{"formula": "Ba₂CaBiO₆", "sg": "R3̄", "xc": "r2SCAN meta-GGA", "formation energy [eV/atom]": -2.24}
{"formula": "HfPdCu", "sg": "I4mm", "xc": "DFT (PBEsol)", "formation energy [eV/atom]": -0.54}
{"formula": "CaNi₂P₄", "sg": "Fddd", "xc": "SevenNet-l3i5 (machine-learned potential)", "formation energy [eV/atom]": -0.66}
{"formula": "TaV₅W₆", "sg": "Immm", "xc": "r2SCAN meta-GGA", "formation energy [eV/atom]": -0.06}
{"formula": "CsH₂PO₄", "sg": "Fdd2", "xc": "r2SCAN meta-GGA", "formation energy [eV/atom]": -2.00, "observed": "CsH2PO4 (P21/m): formation enthalpy = -2.027 eV/atom (298 K)"}
{"formula": "Cd2Zn3Hg3S2Te6", "sg": "C2", "xc": "r2SCAN meta-GGA", "formation energy [eV/atom]": -0.46}
{"formula": "LaPSe", "sg": "Pnma", "xc": "r2SCAN meta-GGA", "formation energy [eV/atom]": -1.71}
{"formula": "Ba₃SrN₂FBr", "sg": "Pm", "xc": "r2SCAN meta-GGA", "formation energy [eV/atom]": -1.77}
{"formula": "Ti₂MoAu", "sg": "P4/mmm", "xc": "mBEEF", "remark": "doubtful: it includes the strain energy of another functional's geometry", "formation energy [eV/atom]": -0.44}
{"formula": "Li₁₀CuAgO₈", "sg": "C2/m", "xc": "r2SCAN meta-GGA", "formation energy [eV/atom]": -1.72}
{"formula": "Pt2Ag3", "sg": "R-3m", "xc": "MS-PBEl", "remark": "doubtful: it includes the strain energy of another functional's geometry", "formation energy [eV/atom]": -0.02}
{"formula": "CaCu2Al", "sg": "R3m", "xc": "DFT (PBEsol)", "formation energy [eV/atom]": -0.16}
{"formula": "Cu3NiO4", "sg": "Fmmm", "xc": "r²SCAN-L", "remark": "doubtful: it includes the strain energy of another functional's geometry", "formation energy [eV/atom]": -0.83}
{"formula": "Zn2SnSe3S", "sg": "Cm", "xc": "PET-MAD-S 1.6 (machine-learned potential)", "formation energy [eV/atom]": -0.68}
{"formula": "Ti₄Ru₂Fe₄Ir₂ZnGa₃", "sg": "Fmm2", "xc": "DFT (PBEsol)", "formation energy [eV/atom]": -0.52}
{"formula": "Nb2Pt3", "sg": "Immm", "xc": "r²SCAN+SOC", "remark": "doubtful: it includes the strain energy of another functional's geometry", "formation energy [eV/atom]": -0.71}